Computed values

DFT-r2SCAN predicts that HfSiSm (I4/mmm) has a magnetic moment of 2.25 μB/atom.
r2SCAN+D3(BJ) predicts that GeO₃Sn (C2/m) ((001) biaxial strain, ε = -0.75%) has a longest distance from Sn to its first shell of neighbours of 2.132 Å.
rev-vdW-DF2 gives BaIK₃Se₂ (P4/mmm) (same cell size and shape as K₃BaSe₂Br) a computed band gap of 0.62 eV.
DFT (LDA) predicts that AsGaInSb (R3m) has a bulk modulus of 57 GPa.
DFT-PBEsol predicts that Ga₂In₂SeTe₃ (Pmm2) (external pressure of 1.5 GPa) has a lattice constant a of 4.113 Å, a lattice constant b of 5.903 Å, a lattice constant c of 8.291 Å, a density of 6.854 g/cm³, a mean distance to the nearest neighbour of 2.855 Å and a shortest distance from Ga to its first shell of neighbours of 2.771 Å.
DFT (LDA) gives CuO₄Y₂ (I4/mmm) (remark: doubtful: it includes the strain energy of another functional's geometry) a formation energy of -3.20 eV/atom.
PET-MAD-S 1.6+D3(BJ) (machine-learned potential) gives SSe₇W₄ (P3m1) (+2.4% axial strain in the [11̄00] direction) an energy relative to the unstrained cell of 6.771 meV/atom and a uniaxial stress, positive in tension of 4.322 GPa.
DFT-PBEsol gives TaMo2WAs6 (Cm) a lattice constant a of 13.27 Å, a lattice constant b of 3.268 Å, a lattice constant c of 9.601 Å, a density of 9.677 g/cm³, a mean distance to the nearest neighbour of 2.526 Å and a β of the conventional cell of 124.0 °.
DFT (LDA) predicts that Ba₃O₅V (I4/mcm) (remark: doubtful) has a density of states within about 0.4 eV of the Fermi level of 0.366 states/eV per atom and a spin polarisation near the Fermi level of 70.24 %.
r2SCANh predicts that CdHgTe₂ (P4̄m2) has a computed smallest direct gap of 0.831 eV.
Measurements on CoFe (Pm-3m) find a saturation moment per atom of 2.5 μB (0 K). DFT (LDA) predicts that CsCl-type CoFe has a magnetic moment of 2.19 μB/atom.
DFT-r2SCAN gives Cu₂Se₂Tl (I4/mmm) a density of states within about 0.2 eV of the Fermi level of 0.452 states/eV per atom.
PET-OMat-S (machine-learned potential) predicts that Heusler Co₂GaMn (Fm3̄m) has a lowest optical phonon at the zone centre (negative if imaginary) of 224.8 cm⁻¹.
DFT-PBE gives CHf₅N₄ (R3̄m) a lattice constant a of 3.225 Å, a lattice constant c of 39.47 Å, a density of 13.46 g/cm³, a mean distance to the nearest neighbour of 2.268 Å, a shortest distance from Hf to its first shell of neighbours of 2.261 Å and a longest distance from Hf to its first shell of neighbours of 2.320 Å.
DFT-PBE gives C₄MgOs₂Ti (P4mm) a density of states within about 0.2 eV of the Fermi level of 0.477 states/eV per atom.
Experimentally, unstrained SnSe2 (CdI2 type, P-3m1) has a smallest direct gap of 1.62 eV (single crystal, 300 K, forbidden direct transitions, optical absorption edge). DFT-PBE predicts that tin diselenide (I4̄2d) (same cell size and shape as GeSe₂) has a computed smallest direct gap of 1.103 eV.